DFT results

| Formula | System | Method | Remark | log10(k/s⁻¹) from the adsorbed state at 250 °C |
|---|---|---|---|---|
| amorphous HfO₂ with 6.7 OH/nm² | reaction [C2H3O2]* + Hf(NO3)4 → NO3* + [C2H3O2]Hf(NO3)3* at a full inhibitor layer of acetic acid (bound by AcOH + OH* → C2H3O2* + H2O; 6.7 per nm²), less one molecule per cell,, supercell area 1.19 nm², p_gas = 10 Pa | transition-state theory on ωB97M-V//r²SCAN+rVV10 | not checked against measurements; from a constrained structure, not a true saddle; one patch of a glass that a learned potential made; with estimated vibrations | -2.5 |
| amorphous SiO2 with 4.1 OH per nm² | reaction O-H* + Ir(MeCp)(chd) → O-Ir(MeCp)(chd·H)* (Ir(MeCp)(chd) = (1,3-cyclohexadiene)(methylcyclopentadienyl)iridium) at a full inhibitor layer of (dimethylamino)trimethylsilane (bound by SiMe3(NMe2) + H* → SiC3H9* + C2H7N; 2.8 per nm²), less one molecule per cell,, 1.45 nm² cell, gas at 10 Pa | transition-state theory on HSE06-D3(BJ)//r²SCAN+rVV10 | not checked against measurements; one patch of a glass that a learned potential made; the slab has a lower form; with estimated vibrations | -9.3 |
| W(110) (clean surface) | reaction [C4H9S]* + Hf(OiPr)4 → OiPr* + [C4H9S]Hf(OiPr)3 (Hf(OiPr)4 = tetraisopropoxohafnium) at a full inhibitor layer of butanethiol (bound by BuSH → C4H9S* + ½ H2; 6.1 per nm²), less one molecule per cell,, supercell area 1.48 nm², p_gas = 10 Pa | transition-state theory on rev-vdW-DF2//r²SCAN+rVV10 | not checked against measurements; from a constrained structure, not a true saddle; the reference layer relaxed to a lower form; with estimated vibrations | -56.6 |
| TiN(100) (clean surface) | reaction [C2H5S]* + Ru(tmm)(CO)3 → [C2H5S]Ru(tmm)(CO)2* + CO (Ru(tmm)(CO)3 = tricarbonyl(trimethylenemethane)ruthenium) at a full inhibitor layer of diethyl sulfide (bound by Et2S → C2H5S* + C2H5*; 2.2 per nm²), less one molecule per cell,, supercell area 1.78 nm², p_gas = 10 Pa | transition-state theory on optB88-vdW//r²SCAN+rVV10 | not checked against measurements; a spectator ligand has slipped on or left its metal; an unconfirmed saddle; the top may be a constrained point on the way into the layer; with estimated vibrations | -2.3 |
| Ru(0001) (clean surface) | reaction [C4H9S]* + SiH(NMe2)3 → NMe2* + [C4H9S]SiH(NMe2)2 (SiH(NMe2)3 = tris(dimethylamino)silane) at a full inhibitor layer of butanethiol (bound by BuSH → C4H9S* + ½ H2; 5.7 per nm²), less one molecule per cell,, supercell area 1.57 nm², p_gas = 10 Pa | transition-state theory on optB88-vdW//r²SCAN+rVV10 | not checked against measurements; from a constrained structure, not a true saddle; with estimated vibrations | -35.2 |